Simulation summary

Q: What does PBEsol give for Ti2IrGa3 in R-3m?
A: The heat of formation is -0.52 eV/atom.

Q: What does vdW-DF3-opt2 give for Ta4AlPb in I422 (remark: doubtful: it includes the strain energy of another functional's geometry)?
A: The heat of formation is 0.33 eV/atom.

Task: estimate the mBEEF result for WRh7 in Fm-3m.
Answer: heat of formation -0.13 eV/atom

Task: estimate the HSE06 result for Pd7Cu in Fm-3m (remark: doubtful: it includes the strain energy of another functional's geometry).
Answer: heat of formation -0.09 eV/atom

Q: What does r2SCAN give for CoNiRu6 in Cmmm (remark: doubtful)?
A: The heat of formation is 0.40 eV/atom.

Task: estimate the r2SCAN result for Ba6Zn2GaIn3 in Immm.
Answer: heat of formation -0.37 eV/atom

Task: estimate the RPA@r2SCAN result for ZrSn2S3Se3 in R3.
Answer: heat of formation -0.83 eV/atom

Q: What does r2SCAN give for tin diselenide in Fd-3m?
A: The heat of formation is -0.42 eV/atom.
Experimentally, SnSe2 (P-3m1) has a formation enthalpy of -124.7 kJ/mol (298 K).

Task: estimate the HSE06 result for PtTeSe in P-3m1 (remark: doubtful: it includes the strain energy of another functional's geometry).
Answer: heat of formation -0.45 eV/atom

Q: What does TPSS give for Hf2GeSiO8 in P2/m (remark: doubtful: it includes the strain energy of another functional's geometry)?
A: The heat of formation is -2.78 eV/atom.

Q: What does vdW-DF-cx give for Pb5STe4 in R-3m (remark: doubtful: it includes the strain energy of another functional's geometry)?
A: The heat of formation is -0.45 eV/atom.

Q: What does WC give for PbHg4S3Te2 in I4/mmm (remark: doubtful: it includes the strain energy of another functional's geometry)?
A: The heat of formation is -0.33 eV/atom.

Task: estimate the SCAN result for Hf3Zr3PdSb2 in P-62m (remark: doubtful: it includes the strain energy of another functional's geometry).
Answer: heat of formation -0.70 eV/atom

Q: What does r2SCAN give for MgW2O6 in P-31m?
A: The heat of formation is -2.28 eV/atom.

Task: estimate the HSE06 result for Hf9Co11 in I4/m (remark: doubtful: it includes the strain energy of another functional's geometry).
Answer: heat of formation -0.03 eV/atom

Task: estimate the r2SCAN result for CsCuSe in Cmcm.
Answer: heat of formation -0.86 eV/atom

Q: What does RPA@r2SCAN give for PbH4 in I-43m?
A: The heat of formation is 0.56 eV/atom.

Q: What does HSE06+D3(BJ) give for C5H4N2O3Te2 in P-1?
A: The heat of formation is -0.23 eV/atom.

Task: estimate the PET-OMat-S (machine-learned potential) result for Nb3CrAl2B2 in P3m1.
Answer: heat of formation -0.31 eV/atom

Task: estimate the N12 result for SrAu4In2 in I4/mmm.
Answer: heat of formation -0.36 eV/atom

Task: estimate the r2SCAN result for CaLaGaPb in Amm2.
Answer: heat of formation -0.68 eV/atom

Q: What does r2SCAN give for Sc2AlSe in R3m?
A: The heat of formation is -0.96 eV/atom.

Q: What does PBEsol give for NdZnIn3 in I4mm?
A: The heat of formation is -0.33 eV/atom.

Q: What does SCAN give for BeHgSi2As4 in I-4 (remark: doubtful: it includes the strain energy of another functional's geometry)?
A: The heat of formation is -0.13 eV/atom.

Q: What does LDA give for Cu3BS4 in I-42m (remark: doubtful: it includes the strain energy of another functional's geometry)?
A: The heat of formation is -0.43 eV/atom.

Task: estimate the HSE06 result for Fe4Pt3Pd in C2/m (remark: doubtful: it includes the strain energy of another functional's geometry).
Answer: heat of formation -0.46 eV/atom

Task: estimate the r2SCAN result for MgCuO2 in Cmme.
Answer: heat of formation -1.86 eV/atom

Q: What does AM05 give for Sc4LiAg3 in P4/mmm (remark: doubtful: it includes the strain energy of another functional's geometry)?
A: The heat of formation is -0.17 eV/atom.

Task: estimate the optB88-vdW result for W3Pt in Pm-3n (remark: doubtful: it includes the strain energy of another functional's geometry).
Answer: heat of formation 0.02 eV/atom

Q: What does r2SCAN+rVV10 give for CoNi2Ag3Al6 in Pm (remark: doubtful: it includes the strain energy of another functional's geometry)?
A: The heat of formation is -0.27 eV/atom.

Task: estimate the BEEF-vdW result for Ta3ZrW2C3 in P3m1.
Answer: heat of formation -0.43 eV/atom

Q: What does revTPSS give for Ti5Pt4NiGe5 in R3m (remark: doubtful: it includes the strain energy of another functional's geometry)?
A: The heat of formation is -0.79 eV/atom.